Computed values

Formula & System & Method & Remark & Result \\
\hline
AlMe2(OiPr) adsorbed on amorphous SiO2 with 4.1 OH per nm² & not dissociated, surface concentration 0.69E14 cm-2 & HSE06-D3//r2SCAN+rVV10 & the same calculation in r2SCAN+rVV10 missed its lab check; one small patch, and a learned potential made the glass; counts from the monomer, though the vapour can be largely dimers; the surface is metastable, as it has a lower form; at best metastable, as a reacted form is lower in r2SCAN+rVV10 & adsorption energy (negative if bound) -1.88 eV \\
CHCOH/Rh(211) & - & rev-vdW-DF2 & this method missed its lab check & adsorption energy (negative if bound) -3.81 eV; formation energy (against CH4(g), H2O(g) and H2(g)) 1.69 eV \\